Calculated properties

Ba2SrSn2Sb4 in C2/m
functional: r²SCAN+rVV10
ratio of absorption cross-section to particle volume for a small sphere suspended in water at wavelengths of 400 to 700 nm: 12 μm²/μm³
ratio of absorption cross-section to particle volume for a small sphere suspended in water at wavelengths of 700 to 1350 nm: 6.0 μm²/μm³